{"formula": "Zn5Se3Te2", "sg": "R3m", "case": "(11-20)-oriented surface, 8.2 Å thick layer", "xc": "DFT-HSE06", "γ_surf [J/m²]": 0.26}
{"formula": "Sc3GeN", "sg": "P4/mbm", "case": "(100)-oriented surface, 9.1 Å thick layer", "xc": "PET-MAD-S 1.6 (machine-learned potential)", "γ_surf [J/m²]": 1.46}
{"formula": "Zr5Ag", "sg": "P4/mmm", "case": "(101)-oriented surface, 6.1 Å thick layer", "xc": "MEAM (force field)", "γ_surf [J/m²]": 2.13}
{"formula": "TiNiSi", "sg": "P-62m", "case": "(10-10)-oriented surface, 5.2 Å thick layer", "xc": "HISS", "remark": "doubtful: it includes the strain energy of another functional's geometry", "γ_surf [J/m²]": 2.95}
{"formula": "NiAu", "sg": "P4/nmm", "case": "(001) surface, 13.9 Å film", "xc": "DFT-PBEsol", "γ_surf [J/m²]": 1.15}
{"formula": "MgZr2Sn", "sg": "I4/mmm", "case": "(100)-oriented surface, 8.6 Å thick layer", "xc": "DFT-PBEsol", "γ_surf [J/m²]": 1.42}
{"formula": "Sc6SbSe5", "sg": "C2/m", "case": "(010)-oriented surface, 17.4 Å thick layer", "xc": "DFT-r2SCAN", "γ_surf [J/m²]": 0.89}
{"formula": "Au2Sb", "sg": "P6_3/mmc", "case": "(0001)-oriented surface, 4.3 Å thick layer", "xc": "DFT-HSE06", "remark": "doubtful: it includes the strain energy of another functional's geometry", "γ_surf [J/m²]": 1.06}
{"formula": "Bi2SSe2", "sg": "Pnma", "case": "(010)-oriented surface, 8.1 Å thick layer", "xc": "r²SCAN+D3(BJ)-ATM", "remark": "doubtful: it includes the strain energy of another functional's geometry", "γ_surf [J/m²]": 0.40}
{"formula": "YWN3", "sg": "Ama2", "case": "(010)-oriented surface, 7.2 Å thick layer", "xc": "DFT-PBEsol", "γ_surf [J/m²]": 1.04}
{"formula": "CaRuGa2", "sg": "Pnma", "case": "(100) surface, 11.0 Å film", "xc": "r²SCAN+SOC", "γ_surf [J/m²]": 1.35}
{"formula": "V8Ir", "sg": "I4/mmm", "case": "(100)-oriented surface, 4.4 Å thick layer", "xc": "r²SCAN+SOC", "remark": "doubtful: it includes the strain energy of another functional's geometry", "γ_surf [J/m²]": 3.27}
{"formula": "Sc6PdSi2", "sg": "P-62m", "case": "(10-10)-oriented surface, 12.6 Å thick layer", "xc": "DFT-HSE06", "remark": "doubtful: it includes the strain energy of another functional's geometry", "γ_surf [J/m²]": 1.18}
{"formula": "Sr2Pt2In", "sg": "C2/c", "case": "(010)-oriented surface, 8.9 Å thick layer", "xc": "DFT-PBEsol", "γ_surf [J/m²]": 1.01}
{"formula": "Zr5Ru4Ni", "sg": "P4/mmm", "case": "(101)-oriented surface, 9.5 Å thick layer", "xc": "r²SCAN+rVV10", "remark": "doubtful: it includes the strain energy of another functional's geometry", "γ_surf [J/m²]": 2.77}
{"formula": "V7Ge", "sg": "I4/mmm", "case": "(100)-oriented surface, 8.4 Å thick layer", "xc": "DFT-r2SCAN", "γ_surf [J/m²]": 2.52}
{"formula": "Ti2Ge", "sg": "I4/mcm", "case": "(101)-oriented surface, 11.7 Å thick layer", "xc": "DFT (LDA)", "remark": "doubtful: it includes the strain energy of another functional's geometry", "γ_surf [J/m²]": 2.19}
{"formula": "pyrite-type GeN2", "sg": "Pa-3", "case": "(001) surface, 11.7 Å film", "xc": "N12", "γ_surf [J/m²]": 1.65}
{"formula": "BaAu2ZnIn", "sg": "I-4m2", "case": "(100)-oriented surface, 6.7 Å thick layer", "xc": "PET-OMat-S (machine-learned potential)", "γ_surf [J/m²]": 0.57}
{"formula": "Cd3SSeTe", "sg": "Cc", "case": "(010)-oriented surface, 7.5 Å thick layer", "xc": "DFT (LDA)", "remark": "doubtful: it includes the strain energy of another functional's geometry", "γ_surf [J/m²]": 0.35}
{"formula": "Ir4CoAl5", "sg": "P4/mmm", "case": "(110)-oriented surface, 8.4 Å thick layer", "xc": "PET-OMat-S (machine-learned potential)", "γ_surf [J/m²]": 1.92}
{"formula": "SrPdCuAsSb", "sg": "P4/nmm", "case": "(100)-oriented surface, 6.8 Å thick layer", "xc": "DFT-PBEsol", "γ_surf [J/m²]": 0.81}
{"formula": "Ta3TiC4", "sg": "R-3m", "case": "(11-20)-oriented surface, 7.8 Å thick layer", "xc": "r²SCAN+SOC", "remark": "doubtful: it includes the strain energy of another functional's geometry", "γ_surf [J/m²]": 3.57}
{"formula": "TiIrCuAl", "sg": "F-43m", "case": "(110)-oriented surface, 6.4 Å thick layer", "xc": "DFT-r2SCAN", "γ_surf [J/m²]": 1.91}
{"formula": "BaPdInGa", "sg": "R3m", "case": "(11-20)-oriented surface, 6.7 Å thick layer", "xc": "rMS-RPBEl", "remark": "doubtful: it includes the strain energy of another functional's geometry", "γ_surf [J/m²]": 0.59}
{"formula": "SrCu3Si2", "sg": "P63/mmc", "case": "(10-10) surface, 7.0 Å film", "xc": "optPBE-vdW", "remark": "doubtful: it includes the strain energy of another functional's geometry", "γ_surf [J/m²]": 1.21}
{"formula": "TiGe2", "sg": "P6222", "case": "(0001) surface, 11.3 Å film", "xc": "rVV10", "remark": "doubtful: it includes the strain energy of another functional's geometry", "γ_surf [J/m²]": 1.51}
{"formula": "Y2ZrAs3", "sg": "I4/mmm", "case": "(110)-oriented surface, 11.2 Å thick layer", "xc": "DFT-HSE06", "remark": "doubtful: it includes the strain energy of another functional's geometry", "γ_surf [J/m²]": 0.63}
{"formula": "CaAl2Te4", "sg": "P4/nbm", "case": "(100)-oriented surface, 8.0 Å thick layer", "xc": "DFT-r2SCAN", "γ_surf [J/m²]": 0.16}
{"formula": "Cr2Pd2C", "sg": "R-3m", "case": "(10-11)-oriented surface, 7.2 Å thick layer", "xc": "DFT-HSE06", "remark": "doubtful: it includes the strain energy of another functional's geometry", "γ_surf [J/m²]": 0.21}
{"formula": "Mg2C3", "sg": "C2/m", "case": "(010)-oriented surface, 9.3 Å thick layer", "xc": "N12", "γ_surf [J/m²]": 0.69}
{"formula": "ScAuSn", "sg": "P63mc", "case": "(10-10) surface, 3.9 Å film", "xc": "CHGNet 0.3.0 (machine-learned potential)", "γ_surf [J/m²]": 0.64}